Calculated properties

r²SCAN+rVV10 predicts that Ca₄MgTe₂S₃ (space group R3̄m) has a formation energy of -2.04 eV per atom. DFT (r2SCAN) gives TiWBC (space group Cmcm) a density of 10.17 g/cm³, an energy above competing phases of 8 meV/atom, a cohesive energy of 7.33 eV/atom and a states at Fermi level of 0.29 per eV per atom. HSEsol predicts that CuCd26Se26I (space group F-43m) has a net magnetic moment of 0.00 μB per atom. r²SCAN+rVV10 predicts that SrMgSn₂O₆ (space group R3) has a volume of 12.3 Å³ per atom.